{"compound": "unsupported (10-10) nanosheet of 6 cation layers taken from the wurtzite polymorph of AlN (P6_3mc)", "system": "3×2 cell with bare faces: 1 La substituted for Al, 92 Å² cell, dopants in the central layers", "method": "r²SCAN+rVV10", "remark": "not checked against measurements", "layer-resolved mean bond-vector change on doping, cation layer 1 from either surface, face-averaged [Å]": 0.03, "layer-resolved mean bond-vector change on doping, cation layer 2 from either surface, face-averaged [Å]": 0.04, "layer-resolved mean bond-vector change on doping, cation layer 3 from either surface, face-averaged [Å]": 0.09}